Simulation summary

At the hybrid DFT (HSE06) level, Ho(CO₃)(OH) in P2₁2₁2₁ (remark: 4f levels left out) shows a calculated minimum direct band gap of 7.35 eV. According to DFT (r2SCAN), Ti₂PdC in P6₃/mmc has a C11 of 293 GPa, a C12 of 135 GPa, a C13 of 118 GPa, a C33 of 314 GPa and a C44 of 39.0 GPa. At the r2SCAN+rVV10 shifted to the HSE06 gap level, RbAgNdCl₅ in C2/c (remark: 4f levels left out) shows a lowest photon energy with direct absorption coefficient α_dir ≥ 1 μm⁻¹ of 4.99 eV, a calculated excess of the optical onset over the energy gap of 0.21 eV, a lowest photon energy with direct absorption coefficient α_dir ≥ 10 μm⁻¹ of 5.33 eV, a direct optical absorption coefficient α at λ = 589 nm of 0.00 per μm and an ideal solar conversion efficiency of a 0.5 micron thick PV cell without phonon-assisted absorption of 0.0 %. According to hybrid DFT (HSE06), ordered Y₃SnTe₀.₅Se₁.₅ in C2/m has a calculated electronic band gap Eg with SOC included of 0.00 eV. At the DFT (r2SCAN) level, LaPd₃Ge in Cmcm shows a shear modulus of elasticity of 32.6 GPa, a Young's modulus of 89.6 GPa, a Poisson's coefficient ν of 0.38, a calculated density of 9.14 g/cm^3, a bulk modulus of 120 GPa and an elastic anisotropy index Aᵁ of 0.29. According to DFT (r2SCAN), Cs₆ZnF₈ in R3̄ has an atomic volume of 23.5 Å³/atom. According to r2SCAN+U, CsCeMo2O8 in P-3m1 has a 5p orbital population per Cs atom (occupied states) of 6.0, an occupied Cs 5p band center relative to the valence band maximum of -8.59 eV, a 5d orbital population per Ce atom (occupied states) of 1.0, an occupied Ce 5d band center relative to the valence band maximum of -5.43 eV, a 4f orbital population per Ce atom (occupied states) of 1.2 and an occupied Ce 4f band center relative to the valence band maximum of -0.32 eV. At the DFT (r2SCAN) level, BaZn₂Si₂O₇ in Cmcm shows a ⟨V_Bader⟩(Ba) of 26.4 Å^3, a ⟨V_Bader⟩(Zn) of 10.5 Å^3, a ⟨V_Bader⟩(Si) of 2.9 Å^3 and a ⟨V_Bader⟩(O) of 16.5 Å^3. According to r2SCAN+rVV10, La₆GeAs₃S₂ in C2/m has a mean imaginary part of the interband dielectric function from 800 to 2500 nm of 7.5. According to DFT (r2SCAN), Ca₃Mg₂Ag in P4/mmm (remark: metallic, and in good metals electrons carry most of the heat) has an electronic thermal conductivity κe at room temperature estimated using the Wiedemann-Franz law of 60 W m⁻¹ K⁻¹, a Pugh ratio (K/G) of 2.19, a P-wave velocity VP of 4.26 km s⁻¹, a transverse speed of sound of 2.27 km s⁻¹, a mean sound velocity vm of 2.53 km s⁻¹, a Debye temperature θD of 245 K and a minimum lattice thermal conductivity κ_min of 0.52 W m⁻¹ K⁻¹. At the DFT (r2SCAN) level, Y₈GaSe₄S₃ in R3̄m shows a magnitude of the S quadrupole coupling constant of 1.92 MHz and a frequency of the uppermost S NQR line of 0.979 MHz. According to DFT (r2SCAN), Mo₂TcSe₄ in P1̄ has a mean net atomic charge of Mo from Bader analysis of 0.99 e, a mean net atomic charge of Tc from Bader analysis of 0.46 e and a mean net atomic charge of Se from Bader analysis of -0.61 e. At the DFT (r2SCAN) level, RbNaPtS₂ in Cmc2₁ shows an electron effective mass of 0.77 m_e. According to r2SCAN+rVV10, Ba₃OTe₂ in Pnma has a ΔEf of -2.34 eV per atom. At the DFT (r2SCAN) level, Ca₅ScAu₆ in Cmmm shows an atomic volume of 22.7 Å³/atom. According to DFT (r2SCAN), ordered Ba₀.₅Sr₀.₅Al₂O₄ in P3̄1m has a hole effective mass in the ab plane of 4.1 m_e and a mh* (∥ c) of 10 m_e. According to hybrid DFT (HSE06), FeCl6 in P-1 has a calculated minimum direct band gap of 1.15 eV. At the DFT (r2SCAN) level, TiMnAl2 in P4/mmm shows a magnetic moment on the titanium atom of -0.45 Bohr magnetons, a magnetic moment on the manganese atom of 3.45 Bohr magnetons and a magnetic moment on the aluminum atom of -0.04 Bohr magnetons. According to r2SCAN+rVV10, Cs₅AtCl₄ in I4/m has an electron effective mass in the ab plane of 0.40 m_e and an electron effective mass along the c axis of 0.38 m_e. At the r2SCAN+rVV10 shifted to the HSE06 gap level, RuW2Te4 in P1 shows a long-wavelength refractive index of 4.45, a high-frequency dielectric constant of 19.8, an index of refraction n for 589 nm light of 3.98, a long-wavelength birefringence of 0.409, a Δn(589 nm) of 0.473 and a lowest photon energy with direct absorption coefficient α_dir ≥ 1 μm⁻¹ of 0.80 eV. At the r2SCAN+rVV10 level, CuNpCl₅ in C2/c shows an atomic volume of 28.1 Å³/atom. At the DFT (r2SCAN) level, Sc₄COS₂ in P2/m shows a C46 of 10.2 GPa. At the DFT (r2SCAN) level, Fe₂Co₂NiIrGa₂ in P4̄m2 shows a magnetic moment on the iron atom of 3.18 Bohr magnetons, a magnetic moment on the nickel atom of 0.67 Bohr magnetons and a magnetic moment on the iridium atom of 0.49 Bohr magnetons. According to DFT (r2SCAN), Ta₂NiGa₃ in P6₃/mmc has a magnitude of the Ni quadrupole coupling constant of 6.10 MHz, a frequency of the uppermost Ni NQR line of 3.05 MHz, a principal EFG component Vzz at the Ga site of -5.50 ×10²¹ V/m², an EFG asymmetry (Ga) of 0.71, a magnitude of the Ga quadrupole coupling constant of 22.7 MHz and a frequency of the uppermost Ga NQR line of 12.3 MHz. According to r2SCAN shifted to the HSE06 gap, Tl2RuCl2F4 in P-1 has a calculated excess of the optical onset over the energy gap of 0.02 eV, a lowest photon energy with direct absorption coefficient α_dir ≥ 10 μm⁻¹ of 1.85 eV, a direct optical absorption coefficient α at λ = 589 nm of 0.25 per μm and an ideal solar conversion efficiency of a 0.5 micron thick PV cell without phonon-assisted absorption of 17.7 %. According to DFT (r2SCAN), Mo₂Co₃Ga in P6₃/mmc has a mean Co spin magnetic moment including the spin polarization it induces of 2.04 Bohr magnetons. At the DFT (r2SCAN) level, Sc6Ge5 in Ibam shows an atomic volume of 19.7 Å³/atom. At the DFT (r2SCAN) level, V₅Cr₄Au in P4/mmm shows a spontaneous magnetization of 0.015 T and a spin polarization P at the Fermi energy of 74 %. According to DFT (r2SCAN), Hf₄RuZn₃ in P4/mmm has an intraband plasma frequency of 2.22 eV, a root-mean-square Fermi velocity of 3.59 ×10⁵ m/s, a ρλ of 37.4 ×10⁻¹⁶ Ω m², a min. plasma freq. of 2.20 eV, a maximum Drude plasma frequency of 2.23 eV and a figure of merit ρλ along the optimal transport axis of 36.0 ×10⁻¹⁶ Ω m². At the r2SCAN+rVV10 shifted to the HSE06 gap level, BaAgPS₄ in I4̄ shows a n⊥c (λ = 589 nm) of 2.33 and a refractive index at 589 nm for light polarized along c of 2.12. According to DFT (r2SCAN), BaPt2In2 in I4/mmm has a shear modulus of elasticity of 20.6 GPa, a Young's modulus of 57.1 GPa, a Poisson's coefficient ν of 0.39, a calculated density of 10.4 g/cm^3, a bulk modulus of 82.8 GPa and an elastic anisotropy index Aᵁ of 0.61. According to DFT (r2SCAN), Sr₃Zn₈In₃ in Immm has an imaginary part of the interband dielectric function at 0.5 eV of 89, an imaginary part of the interband dielectric function at 0.75 eV of 61, an imaginary part of the interband dielectric function at 1 eV of 49, an imaginary part of the interband dielectric function at 1.25 eV of 38, an imaginary part of the interband dielectric function at 1.5 eV of 34 and an imaginary part of the interband dielectric function at 2 eV of 21.